r²SCAN+rVV10 run on Ag2Br8Th (C2/m) finished: effective mass of holes at 7° to the bc-plane normal = 0.76 mₑ, mh at 7° to [001] = 2.4 mₑ, m*h,b = 6.3 mₑ
r²SCAN+rVV10 run on Br6KNpSn (P-31c) finished: mh* (∥ c) = 50 mₑ
r²SCAN+rVV10 run on SrTcCl6 (R-3) finished: in-plane (ab) hole effective mass = 5.2 mₑ, mh* (∥ c) = 4.9 mₑ
r²SCAN run on KNdO8S2 (P21/c) finished: mh* (∥ c) = 7.6 mₑ, m*h,b = 18 mₑ
r²SCAN+rVV10 run on FrGeAt3 (R3m) finished: in-plane (ab) hole effective mass = 0.26 mₑ, mh* (∥ c) = 0.099 mₑ
r²SCAN+rVV10 run on Cs2H6KRb3 (C2/m) finished: mh at 3° to [001] = 0.79 mₑ, m*h,b = 1.0 mₑ, effective mass of holes at 3° to the bc-plane normal = 1.8 mₑ
r²SCAN run on MnSe3Zn2 (Cc) finished: mh* (3° from a) = 1.1 mₑ, m*h,b = 1.1 mₑ, hole effective mass at 3° from the c* axis = 2.8 mₑ
r²SCAN+rVV10 run on Ba3GaSb3 (Pnma) finished: hole effective mass along a = 0.42 mₑ, mh* (∥ c) = 0.67 mₑ, m*h,b = 3.3 mₑ
r²SCAN run on Sr2Al2O5 (Ima2) finished: mh* (∥ c) = 0.81 mₑ, m*h,b = 1.4 mₑ
r²SCAN run on Ge2O7Y2 (P-1) finished: effective mass of holes at 4° to the b-axis = 5.6 mₑ
r²SCAN run on AlO6TaTi (P42nm) finished: in-plane (ab) hole effective mass = 1.7 mₑ, mh* (∥ c) = 2.4 mₑ
r²SCAN run on TlUOsO6 (Imma) finished: hole effective mass along a = 0.49 mₑ, mh* (∥ c) = 2.1 mₑ, m*h,b = 3.9 mₑ